First-principles data

At the PBEsol level, cubic BeTe4Zn3 (space group P-43m) (under biaxial strain of -1.5% in the (001) plane) shows a volume of 26 Å³/atom. According to SevenNet-l3i5 (machine-learned potential), trigonal CdO6PbTe (space group P312) has a volume of 14 Å³/atom.